DFT results

With r2SCAN+rVV10, we obtain for triclinic PuSe2Cl4 (P-1) a plasma frequency ω_p of 2.11 eV, an rms band velocity at the Fermi level of 2.15 ×10⁵ m/s, a product of resistivity and mean free path of 47.2 ×10⁻¹⁶ Ω m², a minimum plasma energy ħω_p of 0.24 eV, a maximum plasma frequency of 3.62 eV and a ρλ product along the best axis of 17.0 ×10⁻¹⁶ Ω m².
Calculations on monoclinic AgBiBr4 (P2/m) with r2SCAN shifted to the HSE06 gap + spin-orbit coupling yield a n(0) of 2.30, a clamped-ion dielectric permittivity ε(∞) of 5.30, a 589 nm refractive index of 2.51, a Δn(λ → ∞) of 0.115, a 589 nm birefringence of 0.203 and a threshold energy for direct absorption of 1 per micrometer of 1.93 eV.
With r2SCAN meta-GGA, we obtain for tetragonal Sr5Cd3 (I4/mcm) a formation enthalpy of -0.26 eV/atom.
Calculations on orthorhombic Ti2Pt3Si4 (Cmce) with r2SCAN meta-GGA yield a real permittivity ε′ at 633 nm of 3.8 and an absorptive part ε_2 of the complex permittivity for 633 nm light of 24.